First-principles data

Q: What does ωB97M-V//r2SCAN+rVV10 with a CCSD(T) cluster correction give for the etch step (*O)Si(CH3)3 + COF2(g) → (*O)SiF(CH3)2 + CH3(COF)(g) (COF2 replacing CH3) on (101) surface of α-cristobalite SiO₂ bearing 2.4 trimethylsiloxy and 2.4 OH groups per nm² (surface area of 1.63 nm² per cell) (remark: not checked against measurements)?
A: The adsorption energy before reaction (negative if bound) is -0.36 eV, the reaction energy (from the separated reactants to the separated products) is -2.01 eV and the reaction energy (from the separated reactants to the adsorbed products, before desorption) is -2.65 eV.

Task: estimate the DFT (r2SCAN) result for an O vacancy (charge +1; the missing O was bonded to 1 In and 3 Ga; nearest metals Ga at 2.0 Å, Ga at 2.3 Å, Ga at 2.4 Å, In at 2.5 Å and Ga at 3.7 Å) in glassy InGaZnO₄ (remark: not checked against measurements; a learned potential made the glass; it may ionize in a larger cell; this form is never the stable one in HSE06).
Answer: standard deviation of the whole ESR pattern from In, Ga and H hyperfine splittings 101.3 mT, standard deviation of the whole ESR pattern from In, Ga and H hyperfine splittings (without the nucleus that adds most) 39.2 mT and participation ratio of the spin (as a share of a cell of about 170 atoms) 0.035

Q: What does r2SCAN+rVV10 give for a surface Ru atom (bonded to 9 Ru, and to Cl of the adsorbate; level with the adsorbate-free surface's top heavy atom; one of 4 alike) beside intact adsorbed MoCl5 on adsorbate-free Ru (0001) facet (at a coverage of 0.99/nm²)?
A: The shortest bond length Ru-Ru is 2.57 Å, the longest bond length Ru-Ru is 2.75 Å and the bond length Ru-Cl (to the adsorbate) is 2.55 Å.

Task: estimate the r2SCAN+rVV10 result for a free-standing (001) film of 6 cation layers cut from β (C2/m) Ga2O3 (indexed on a 12.2 × 3.0 × 5.8 Å cell, 2×1 cell, with 1 × (O added as a peroxide) on each face per 37 Å² cell) (remark: not checked against measurements).
Answer: spacing between cation layers 1 and 2 (counted from the surface, mean of both faces) 2.744 Å, spacing between cation layers 2 and 3 (counted from the surface, mean of both faces) 2.931 Å and spacing between cation layers 3 and 4 (counted from the surface, mean of both faces) 2.707 Å

Q: What does DFT (r2SCAN) give for the 12 O atoms (those within 4 Å of the defect) at an O vacancy (charge +2; the missing O was bonded to 3 In and 1 Ga; nearest metals In at 2.2 Å, Ga at 2.3 Å, In at 2.5 Å, In at 2.6 Å and Ga at 3.8 Å) in amorphous In-Ga oxide (In:Ga = 1:1) (remark: not checked against measurements; a learned potential made the glass; without the cell's charged background, about 0.2 eV higher per unit of positive charge)?
A: The mean initial-state O 1s binding-energy shift (relative to the same atoms without the defect) is 0.33 eV.

Q: What does r2SCAN on HSE06 geometries give for the Hᵢ–Oᵢ complex in zincblende SiGe (an ordered alloy, charge 0, spin 1/2, about Cs symmetry, nucleus: Ge with 4 Si at 2.40 Å, 3.85 Å from the atom with the most spin) (remark: this charge is never the stable one; the isotropic part lacks core polarization)?
A: The isotropic ⁷³Ge hyperfine coupling a is -21.0 MHz and the axial ⁷³Ge hyperfine coupling b (A∥ = a + 2b) is -2.60 MHz.

Q: What does DFT (r2SCAN) give for titanium(III) nitride (TiN) in #225 (pure shear stress on the (111) plane in the [-1-12] direction) (remark: past the first instability in r2SCAN)?
A: The stiffness of the softest long-wavelength acoustic wave (at 17.5% shear strain) is 73.6 GPa and the stiffness of the softest long-wavelength acoustic wave (at 21% shear strain) is 36.2 GPa.

Task: estimate the HSE06-D3(BJ)//r2SCAN+rVV10 with a ωB97M-V cluster correction result for the etch step (*Si)2(*SiI)SiI + HI(g) → (*Si)2SiI2 + *SiHI (HI breaking the Si-Si dimer bond) on Si(100)-(2×1), with one I on each dimer atom (1.18 nm² cell) (remark: not checked against measurements; includes the strain of a crowded layer).
Answer: adsorption energy before reaction (negative if bound) -0.24 eV and reaction energy (from the separated reactants to the product) 1.30 eV

Task: estimate the optB88-vdW//r2SCAN+rVV10 result for (diethylamino)trimethylsilane adsorbed on bare (110) face of tungsten (A = 1.13 nm² per cell) (remark: not checked against measurements).
Answer: molecular adsorption energy (negative if bound) -0.96 eV

Task: estimate the r2SCAN on HSE06 geometries result for interstitial Co in monoclinic HfO2 in P21/c (charge +1, spin 1, about Ci symmetry, nucleus: Hf with 7 O at 2.04 to 2.24 Å, 3.79 Å from the atom with the most spin, mean of 2 alike) (remark: hardly checked against measurements for such a metal; the isotropic part lacks core polarization).
Answer: isotropic ¹⁷⁷Hf hyperfine coupling a 0.17 MHz and axial ¹⁷⁷Hf hyperfine coupling b (A∥ = a + 2b) 0.16 MHz

Q: What does PBEsol + Boltzmann transport with a constant mean free path give for L10 RhV (cell and coordinates from the r²SCAN meta-GGA) (remark: the same calculation in r2SCAN missed its lab check; the lattice has imaginary phonons at 295 K in one or more functionals)?
A: The apparent carrier density from the size of the mean Hall coefficient at 295 K is 8.60 ×10²² cm⁻³ and the Hall mobility at 295 K per nm of mean free path is 1.41 cm²/(V s).

Q: What does rev-vdW-DF2 give for the reaction H2* → 2 H* on Mo(321) precovered with 5.4 SiCl per nm² (1.11 nm² cell) (remark: the layer is metastable)?
A: The H-H distance in the transition state (breaking bond) is 1.21 Å, the magnitude of the transition state's imaginary frequency (rigid slab) is 911 cm-1, the net Bader charge on the adsorbate in the transition state is -0.37 e and the zero-point correction to the forward barrier is -0.10 eV.

Task: estimate the rev-vdW-DF2//r2SCAN+rVV10 result for MoCl5 adsorbed on a full inhibitor layer of CF3C2H4SH (bound by CF3C2H4SH + NH2* → C3H4SF3* + NH3; 3.4 per nm²) on amorphous Si₃N₄ with 4.3 NH₂ and 4.3 NH per 100 Å² of surface (A = 1.16 nm² per cell) (remark: not checked against measurements; one patch of a glass that a learned potential made; the slab has a lower form).
Answer: molecular adsorption energy (negative if bound) -0.52 eV

Q: What does r2SCAN+rVV10 give for RuO4 adsorbed on a full inhibitor layer of 3-hexyne (bound by hexyne → C6H9* + ½ H2; 2.7 per nm²) on bare (111) face of copper (A = 1.48 nm² per cell) (remark: not checked against measurements; the inhibitors move aside, over an unknown barrier)?
A: The molecular adsorption energy (negative if bound) is -3.48 eV.

Task: estimate the HSE06-D3(BJ)//r2SCAN+rVV10 result for the reaction O-H* + HfCp2Me2 → O-Hf(C5H5)2Me* + CH4 (HfCp2Me2 = bis(cyclopentadienyl)dimethylhafnium) on amorphous Al2O3 with 7.2 OH per nm² (1.11 nm² cell) (remark: not checked against measurements; one patch of a glass that a learned potential made; the slab has a lower form).
Answer: reaction energy (from the separated reactants to the adsorbed products) -2.82 eV, reaction energy (from the separated reactants to the separated products) -2.62 eV and desorption energy of the gaseous product 0.20 eV